We ran DFT (LDA) on S substituting for Cl in TaAsCl in P-6m2 (1 in 8) and found that its N(E) within ~0.4 eV of EF is 0.462 states/eV per atom.